First-principles data

Crystal & Symmetry & experimental value & Method & Remark & Result \\
\hline
UN & Fm-3m & a = 4.89 Å & vdW-DF-cx & - & lattice constant a 4.826 Å \\
Ti2InC & P63/mmc & a = 3.13, c = 14.06 Å (MAX phase) & hybrid DFT (HSE06) & - & lattice constant a 3.115 Å; lattice constant c 14.125 Å \\
ThS & Fm-3m & a = 5.68 Å (rock-salt) & RPBE & - & lattice constant a 5.747 Å \\
Eu$_3$S$_4$ & I-43d & a = 8.537 Å (Th3P4 type) & PBE0 & - & lattice constant a 8.565 Å \\
B2 RuTi & - & a = 3.067 Å (B2) & optB88-vdW & - & lattice constant a 3.075 Å \\
Hg$_6$Cs$_2$S$_7$ & P4$_2$nm & a = 13.958, c = 4.159 Å (tetragonal) & BEEF-vdW & - & lattice constant a 14.496 Å; lattice constant c 4.301 Å \\
RhAs$_3$ & Im-3 & a = 8.453 Å (CoAs3 type (D02)) & RPBE & - & lattice constant a 8.620 Å \\
CdCl$_2$ & R-3m & a = 3.854 Å (CdCl2 type) & RPBE & it relaxed far from the starting structure & lattice constant a 3.985 Å; lattice constant c 21.679 Å \\